At the rev-vdW-DF2 level, Ta(CH3O)3(NH3)* on the N-terminated ε-TaN(10-11) surface shows a d_min(Ta–N), adsorbate Ta to surface N of 2.19 Å, a shortest Ta_ads–Ta_surf distance of 2.72 Å, a d_min(O–Ta), adsorbate O to surface Ta of 2.12 Å, a longest Ta–O bond in the adsorbed species of 2.13 Å, an adsorbate C–O bond length of 1.43 Å and an adsorbate Ta–N bond length of 2.26 Å.